Calculated properties

GGA-PBEsol gives Y₃Se₃S (I4₁32) (compare: mixture) a PBEsol band gap of 0.00 eV. GGA-PBEsol gives TiNi₆Zn (P4/mmm) (compare: mixture) a PBEsol band gap of 0.00 eV.